Computed values

Ti2NbB4 (space group Immm), neutral Ti vacancy, 35-atom cell
functional: r2SCAN+rVV10
electronic density of states near the Fermi level (within about 0.4 eV): 0.338 states/eV per atom